## rutile (titanium dioxide), Tc_Ti center, charge -1, spin 1, about D2h symmetry, nucleus: Ti with 6 O at 1.86 to 2.05 Å, 2.84 Å from the atom with the most spin, mean of 2 alike
HSE06 hybrid DFT results
remark: hardly checked against measurements for such a metal; much of the isotropic part may be the PAW potential's error; the orbital term is left out, and may be large
isotropic hyperfine parameter a for ⁴⁷Ti: -1.04 MHz